r2SCAN with HSE06 band edges gives the Si$_\text{i}$ defect in δ′-SrSiO$_3$ a zero phonon line (hole capture at charge +1) of 4.31 eV, a relaxation energy (hole capture at charge +1) of 1.53 eV, a mean phonon energy (hole capture at charge +1) of 60 meV, a classical barrier to nonradiative capture (hole capture at charge +1) of 1.27 eV, an emission peak if radiative (hole capture at charge +1) of 2.79 eV and an emission width at 300 K (hole capture at charge +1) of 0.79 eV. r²SCAN predicts that the La$_5$Sn$_3$(10$\bar{1}$0) surface (P6$_3$/mcm, No. 193) (Sn-terminated, with La beneath) has a tensile surface stress averaged over directions of 1.2 N/m. RPA+ on r2SCAN's orbitals predicts that V$_\text{N}$-mediated S$_\text{N}$ diffusion in wurtzite AlN (q=+2) (remark: The guest and the vacancy have formal charges of one sign, so they may repel, and be kept together only by the definition; this method missed its lab check) has a migration barrier (within the (0 0 1) plane) of 4.83 eV. r²SCAN gives the LiGeTaO$_5$(11$\bar{2}$) surface (C2/c, No. 15) (O-terminated, with O and Li beneath) an outer atoms move out from slab middle (O) of -0.87 Å. r2SCAN with HSE06 band edges predicts that the Mg$_\text{i}$ defect in Mg$_3$SeS$_2$ (Immm, No. 71) (remark: further charges may be stable) has an emission width at 300 K (hole capture at charge +1) of 0.51 eV. HSE predicts that a nearest-neighbor Zn$_\text{Sn}$–In$_\text{Sn}$ pair in tetragonal rutile SnO$_2$ (remark: the host may rearrange around In_Sn–Zn_Sn(0)) has a binding energy (positive if they attract) (In_Sn(0) + Zn_Sn(0) → In_Sn–Zn_Sn(0)) of 1.35 eV. r²SCAN gives the (10-11) surface of SrZn2As2 (P-3m1) (ending in Zn over As) an outer atoms move out from slab middle (Zn) of -0.61 Å. r²SCAN predicts that the BaGe$_2$(100) surface (Pnma, No. 62) (Ba-terminated, with Ge beneath) has an outer atoms move out from slab middle (Ba) of -0.22 Å.